{"compound": "AlFe2Ir2SnTi2", "space_group": "P-4m2", "system": "ε_[110] = -2%, uniaxial", "method": "PBEsol", "magnetization M [μ_B/atom]": 0.12}